ZrBi [P6₃/mmc]
functional: GGA-PBEsol
calculated VBM–CBM gap: 0.00 eV

ZrHf₃O₈ [P2/m]
functional: GGA-PBEsol
directional harmonic mean hole mass ⟨1/mh*⟩⁻¹: 1.997 m₀